Computed values

Crystal	System	Method	Remark	Quadrupole coupling C_Q of ¹⁷O [MHz]
low-density a-InGaZnO₄ (ρ = 5.53 g/cm³)	O atom (bonded to 2 Ga and 1 Zn; 3.27 Å from the defect) at an O vacancy (charge +2; the missing O was bonded to 1 In and 2 Ga; nearest metals In at 2.1 Å, Ga at 2.6 Å, Ga at 2.6 Å, In at 3.3 Å and Zn at 3.4 Å)	HSE06 on r2SCAN geometries	such values missed their lab check; a learned potential made the glass	6.28